compound, symmetry, system, functional, volume [Å³/atom]
MgGeAs2, I-42d, -, PET-OMat-S (machine-learned potential), 26
tetragonal Ag₂AlBSe₄, I4̄, -, GGA-PBEsol, 21
monoclinic Mg₂Hg₄Se₅S, Cm, -0.75% (100) biaxial strain, BEEF-vdW, 29
rhombohedral ScC₃O₆H₃, R3m, -, MACE-MPA-0 (machine-learned potential), 9